| crystal | space group | case | measured | method | remark | result |
|---|---|---|---|---|---|---|
| KPd5Ge3 | Cmcm | - | - | r2SCAN | - | ⟨γ⟩_Wulff 0.98 J/m^2; Wulff area ratio A_{hkl}/A_total for the dominant form 18 %; flatness of the minimum-surface-energy crystal shape 1.05; elongation of the Wulff shape 1.03; sphericity of the Wulff shape 0.97; E_f of a 5 nm nanoparticle -0.310 eV/atom |
| LaSe2 | P2_1/c | - | - | r²SCAN+rVV10 | - | modulus of rigidity 38 GPa; Young's modulus 96 GPa |
| W16Ta16O87Te | R3m | - | - | HSE06 | - | computed energy gap 2.3 eV |
| NiCo14 | P4_2/mnm | - | - | r2SCAN | - | modulus of rigidity 68 GPa; Young's modulus 183 GPa |
| NiNaRbAs2 | Cmcm | - | - | HSE06 | - | computed smallest valence-to-conduction band separation at the same k-point 1.59 eV; computed band gap in the presence of spin-orbit coupling 1.51 eV; crystallographic density Dx 4.30 g/cm3; energy above the lowest-energy combination of other phases -20 meV/atom |
| GaZn2RbSe3S | C2/c | - | - | r2SCAN | - | atomic volume 26 Å³/atom |
| Sn3Te4 | R-3m | - | - | r²SCAN+rVV10 | - | atomic volume 32 Å³/atom |
| SnLi3(111) surface | Fm-3m | - | - | r2SCAN | - | work function Φ 3.1 eV |
| defect-spinel Al2S3 | - | - | Al2S3 (P61): formation enthalpy = -172.9 kcal/mol (298 K, combustion microbomb calorimetry) | vdW-DF3-opt2 | - | formation energy -1.2 eV/atom |
| Pb2CuBS4 | I-4 | (101) surface | - | r2SCAN | perhaps lowered by a distortion | E_surf 0.2 J/m^2 |
| ScAl3N4 | P3m1 | - | - | HSE06 | - | magnetic moment per atom 0.0 μB per atom |
| HfY2CaSe6 | C2/m | - | - | an optimally tuned hybrid with spin-orbit coupling | - | computed energy gap 2.4 eV |